First-principles data

At the r2SCAN on r2SCAN+rVV10 geometries level, a free-standing (-111) film of 6 cation layers cut from monoclinic (P21/c) HfO2 (bare, doped with 2 Sc for Hf and 1 O vacancy per 44 Å² cell, dopants in the second cation layer) (remark: not checked against measurements) shows a solution energy (taking up bixbyite Sc2O3 and giving off monoclinic HfO2) of 0.686 eV per Sc and a change on doping in the vacuum-level step (face near the dopants minus far face) of 0.03 eV.